## AgCoAl (space group R3m)
SevenNet-l3i5 (machine-learned potential) results
bulk modulus: 132 GPa